- AlGaN<sub>2</sub> in #123: DFT (LDA) (remark: doubtful: it includes the strain energy of another functional's geometry) enthalpy of mixing ΔH<sub>mix</sub> from the Fm-3m end members AlN and GaN 36.31 meV/atom
- Al3GaN4 in Pm-3m: DFT (r2SCAN) enthalpy of mixing ΔH<sub>mix</sub> from the Fm-3m end members AlN and GaN 33.62 meV/atom